SrZrO3 (perovskite, 8 f.u. cell, 4 Hf in place of Zr), space group P-1, single quasi-random configuration, relaxed stress-free cell by r²SCAN+rVV10 (remark: not checked against measurements) → effective number of nearest neighbors around Zr 6, maximum displacement d_max of Zr from its ideal site 0.00 angstrom, mean distance between hafnium and its coordinating neighbours 2.081 angstrom, minimum first-shell bond length R_min of Hf 2.076 angstrom, effective number of nearest neighbors around Hf 6, maximum displacement d_max of Hf from its ideal site 0.00 angstrom